rhombohedral ordered In0.5Al1.5O3 (space group R-3), R3 configuration, 12% heteroatomic pairs by DFT-PBE (remark: doubtful: it includes the strain energy of another functional's geometry) => energy per atom referenced to the R3-ordered phase with 50% unlike pairs 0.663 meV per atom